DFT results

With HSEsol, we obtain for germanium carbide in P-6m2 (-3% biaxial strain in the (0001) plane) a calculated smallest direct gap of 3.041 eV.
With DFT-HSE06, we obtain for Cd1 Mg2 S2 Se4 Zn3 in P1 (-4.5% biaxial strain in the (100) plane, other dimensions held) a calculated smallest direct gap of 3.048 eV, an energy relative to the unstrained cell of 44.98 meV/atom and a mean in-plane stress, positive in tension of -7.304 GPa.